Simulation summary

Q: What does r2SCAN meta-GGA give for Ti2CoPt [P4/mmm]?
A: The spectral extent of optical hyperbolicity is 0.00 eV and the average interband contribution to Im(ε) in the 800–2500 nm range is 49.

Q: What does r2SCAN meta-GGA give for copper(II) pyroarsenate [C2/m]?
A: The E above hull is 58 meV/atom, the E_coh is 4.09 eV/atom and the mass density is 5.03 g/cm3.
Experiment gives Cu2As2O7 (monoclinic) a density of 4.67 g/cm³.

Task: estimate the r2SCAN meta-GGA result for Nd3TaO7 [Cmcm].
Answer: electron m* (∥ c) 0.94 m₀, effective mass of electrons along the crystallographic a axis 18 m₀ and effective mass of electrons along the crystallographic b axis 43 m₀

Q: What does r2SCAN meta-GGA give for Pd7BiSb2 [I4/mmm]?
A: The CIE L* is 80, the a* coordinate in CIELAB color space is 1, the CIELAB b* is 6 and the C* is 6.

Task: estimate the r2SCAN meta-GGA result for Cs2LaAcO4 [P2/m].
Answer: hole effective mass along the b axis 1.1 m₀, hole eff. mass (12° from bc-plane normal) 1.1 m₀ and m* of holes at 12° from the c-axis 2.3 m₀

Task: estimate the r2SCAN meta-GGA result for Pt3AlB [R-3c].
Answer: average volume per atom 13.6 A^3/atom

Q: What does r2SCAN meta-GGA give for CaRuZn [Imma]?
A: The Ca 3d projected DOS at the Fermi level (states/eV per Ca atom) is 0.34, the Ru 4d projected DOS at the Fermi level (states/eV per Ru atom) is 0.79 and the Zn 3d projected DOS at the Fermi level (states/eV per Zn atom) is 0.013.

Task: estimate the r2SCAN meta-GGA result for NaCuZrSeS2 [Cmcm].
Answer: E(VB) − E(VB−1) 0.24 eV